Calculated properties

gaseous SiMeBr (name: bromo(methyl)silicon) was studied in G0W0@ωB97X-D3(BJ)//ωB97X-D3(BJ) (remark: not checked against measurements), where its electron binding energy of occupied level 6, numbered downward from the highest with degenerate levels taken together equals 22.8 eV and its electron binding energy of occupied level 7, numbered downward from the highest with degenerate levels taken together equals 24.1 eV.